DFT results

crystal & case & functional & restoring force on the SiCl group at t = 9.83 fs [eV/Å] & restoring force on the SiCl group at t = 20.48 fs [eV/Å] & restoring force on the SiCl group at t = 34.36 fs [eV/Å] & restoring force on the SiCl group at t = 51.15 fs [eV/Å] & restoring force on the SiCl group at t = 69.59 fs [eV/Å] & restoring force on the SiCl group at t = 93.03 fs [eV/Å] \\
\hline
Cl-modified Si(100) (3.4 Cl atoms/nm² added to the clean p(2×2) buckled-dimer surface) & recoil ejection of SiCl from the surface, T = 0 K, supercell area 1.18 nm², one trajectory following a 9.252 eV outward normal recoil of the whole SiCl species, with its Si atom 1.94 Å deeper than the topmost atom and 3 Si–Si bonds to the surface & r2SCAN molecular dynamics & 3.39 & 4.59 & 3.31 & 1.78 & 1.76 & 1.03 \\